Calculated properties

gaseous Cu3(C4H2F3N2)3 (C4H2F3N2 has SMILES FC(F)(F)c1cc[n-]n1), from the crystal with space group P21/c, 8 formula units per primitive cell by rev-vdW-DF2 → dipole moment magnitude 5.16 D, mean Cu–N bond distance 1.844 angstrom